DFT results

Q: What does r2SCAN+rVV10 give for a bilayer of HfSSe (S-Hf-Se from the bottom) on HfSSe (Se-Hf-S from the bottom) in AcB AcB stacking (sites lettered from the bottom, anions in capitals) (remark: not checked against measurements)?
A: The valence band maximum relative to the vacuum above (at Γ) is -6.138 eV, the share of the valence band maximum on layer 1 from the bottom is 50 %, the share of the valence band maximum on layer 2 from the bottom is 50 %, the conduction band minimum relative to the vacuum above (at M) is -5.061 eV, the share of the conduction band minimum on layer 1 from the bottom is 50 % and the share of the conduction band minimum on layer 2 from the bottom is 50 %.

Task: estimate the rev-vdW-DF2 with spin-orbit coupling result for a bilayer of ZrSSe (Se-Zr-S from the bottom) on GaSe in AbbA BcA stacking (sites lettered from the bottom, anions in capitals, strained to a common lattice) (remark: not checked against measurements).
Answer: valence band maximum relative to the vacuum above (at 0.14 of the way from Γ to K) -5.878 eV, share of the valence band maximum on layer 1 from the bottom 80 %, share of the valence band maximum on layer 2 from the bottom 20 %, conduction band minimum relative to the vacuum above (at M) -5.308 eV, share of the conduction band minimum on layer 1 from the bottom 0.00 % and share of the conduction band minimum on layer 2 from the bottom 100 %

Q: What does HSE06 on r2SCAN+rVV10 geometries give for a bilayer of MoSiGeN4 (N-Ge-N-Mo-N-Si-N from the bottom) on MoSi2N4 in AbBcBbA CbBaBbC stacking (sites lettered from the bottom, anions in capitals, strained to a common lattice) (remark: not checked against measurements)?
A: The valence band maximum relative to the vacuum above (at Γ) is -5.206 eV, the share of the valence band maximum on layer 1 from the bottom is 99 %, the share of the valence band maximum on layer 2 from the bottom is 1 %, the conduction band minimum relative to the vacuum above (at K) is -3.625 eV, the share of the conduction band minimum on layer 1 from the bottom is 0.00 % and the share of the conduction band minimum on layer 2 from the bottom is 100 %.

Q: What does rev-vdW-DF2 with spin-orbit coupling give for a bilayer of GaSe-type Ga2SSe (S-Ga-Ga-Se from the bottom) on GaSe-type Ga2SSe (Se-Ga-Ga-S from the bottom) in AbbA BccB stacking (sites lettered from the bottom, anions in capitals) (remark: not checked against measurements)?
A: The valence band maximum relative to the vacuum above (at 0.14 of the way from Γ to K) is -5.758 eV, the share of the valence band maximum on layer 1 from the bottom is 50 %, the share of the valence band maximum on layer 2 from the bottom is 50 %, the conduction band minimum relative to the vacuum above (at Γ) is -4.108 eV, the share of the conduction band minimum on layer 1 from the bottom is 49 % and the share of the conduction band minimum on layer 2 from the bottom is 51 %.

Q: What does rev-vdW-DF2 give for monolayer GaSe on a polar monolayer of α-In2Se3-type Al2Se3 (1×1 on 1×1 cells, the polar layer strained to fit, the polar layer's dipole towards GaSe, which lies on its fourfold side) (remark: not checked against measurements)?
A: The valence band maximum relative to the vacuum above is -5.021 eV and the conduction band minimum relative to the vacuum above is -4.120 eV.

Q: What does r2SCAN+rVV10 give for an AbC BcA-stacked parallel MgBr2-on-ZrSe2 heterobilayer (sites lettered from the bottom, anions in capitals, strained to a common lattice) (remark: not checked against measurements)?
A: The valence band maximum relative to the vacuum above (at Γ) is -5.946 eV, the share of the valence band maximum on layer 1 from the bottom is 100 %, the share of the valence band maximum on layer 2 from the bottom is 0.00 %, the conduction band minimum relative to the vacuum above (at M) is -5.081 eV, the share of the conduction band minimum on layer 1 from the bottom is 100 % and the share of the conduction band minimum on layer 2 from the bottom is 0.00 %.

Q: What does rev-vdW-DF2 with spin-orbit coupling give for a two-layer stack of CdI2-type ZnBr2 atop SnSe2 in antiparallel AbC AcB order (sites lettered from the bottom, anions in capitals, strained to a common lattice) (remark: not checked against measurements)?
A: The valence band maximum relative to the vacuum above (at Γ) is -5.857 eV, the share of the valence band maximum on layer 1 from the bottom is 100 %, the share of the valence band maximum on layer 2 from the bottom is 0.00 %, the conduction band minimum relative to the vacuum above (at M) is -5.242 eV, the share of the conduction band minimum on layer 1 from the bottom is 97 % and the share of the conduction band minimum on layer 2 from the bottom is 3 %.

Task: estimate the optB86b-vdW result for a 4-layer stack of GaS in AbbA CaaC AccA CaaC stacking (sites lettered from the bottom, anions in capitals) (remark: not checked against measurements).
Answer: valence band maximum relative to the vacuum above -5.904 eV and conduction band minimum relative to the vacuum above -4.104 eV

Task: estimate the rev-vdW-DF2 result for an antiparallel-stacked heterobilayer of MgCl2 atop GaS with the stacking sequence AbbA BaC (sites lettered from the bottom, anions in capitals, strained to a common lattice) (remark: not checked against measurements).
Answer: valence band maximum relative to the vacuum above -6.307 eV and conduction band minimum relative to the vacuum above -3.913 eV

Q: What does optB86b-vdW give for single-layer SnS2 stacked on polar single-layer CuBiP2S6 (√3×√3 on 1×1 cells, rotated by 30°, the polar layer strained to fit, the polar layer's dipole towards SnS2, which lies on its side with the Cu) (remark: not checked against measurements)?
A: The valence band maximum relative to the vacuum above is -6.142 eV and the conduction band minimum relative to the vacuum above is -5.372 eV.

Task: estimate the optB86b-vdW result for an antiparallel bilayer of H-WTe2 on SnS2 in AbC AcA stacking (sites lettered from the bottom, anions in capitals, strained to a common lattice) (remark: not checked against measurements; rough, as the gap is nearly or fully closed).
Answer: valence band maximum relative to the vacuum above -4.965 eV and conduction band minimum relative to the vacuum above -4.874 eV

Q: What does rev-vdW-DF2 with spin-orbit coupling give for a bilayer of α-In2Se3-type Ga2Te3 (fourfold side up) on α-In2Se3-type Ga2Te3 (fourfold side down) in AbBcA CaBbC stacking (sites lettered from the bottom, anions in capitals) (remark: not checked against measurements; rough, as the gap is nearly or fully closed; a layer's own planes slip at some shifts, so it may keep its form only by symmetry)?
A: The valence band maximum relative to the vacuum above (at Γ) is -4.448 eV, the share of the valence band maximum on layer 1 from the bottom is 50 %, the share of the valence band maximum on layer 2 from the bottom is 50 %, the conduction band minimum relative to the vacuum above (at M) is -4.578 eV, the share of the conduction band minimum on layer 1 from the bottom is 50 % and the share of the conduction band minimum on layer 2 from the bottom is 50 %.